Computed values

We ran r²SCAN+DMFT at 600 K with a fixed double counting, paramagnetic on Mn3VHf2 (space group No. 194) (double counting: fixed, kelvin: 600) and found that its calculated paramagnetic-phase band gap from dynamical mean-field theory is 0.0 eV.
We ran PBEsol+DMFT at 600 K with U = 4 eV and a fixed double counting, paramagnetic on CuPd5Ni4 (space group No. 83) (u: 4.0, double counting: fixed, bands: pbesol, kelvin: 600) and found that its calculated paramagnetic-phase band gap from dynamical mean-field theory is 0.0 eV, its DFT+DMFT mass enhancement factor is 1.51, its DMFT electronic specific heat coefficient per formula unit is 99.5 mJ/(mol K²), its maximum single-axis long-lived local moment of the paramagnetic phase from DMFT is 0.43 Bohr magnetons and its largest single-axis instantaneous local moment from dynamical mean-field theory is 1.09 Bohr magnetons.